Computed values

Compound	Space group	Functional	Bulk modulus B [GPa]
In3GaTeSe2S	Pm	PET-MAD-S 1.6 (machine-learned potential)	26